Calculated properties

NiPd3Si4 in P21/m, (100) surface, ending in half a plane of Pd over Si
functional: r2SCAN
outward shift δz of outer Pd atoms with respect to mid-slab: -0.14 angstrom

YZnSn2(1 1 2) slab in P4/nmm, tetragonal, terminated by Sn over Y2Zn2Sn2
functional: r2SCAN
scalar surface stress ½ Tr f (positive if tensile): 1.4 N/m